{"formula": "Ru₂CoNiSi₈", "sg": "R3̄m", "xc": "DFT (PBE)", "lattice parameter along the a axis [Å]": 3.833, "lattice parameter c [Å]": 39.96, "theoretical density [g/cm3]": 5.333, "average nearest-neighbor distance ⟨dNN⟩ [Å]": 2.340}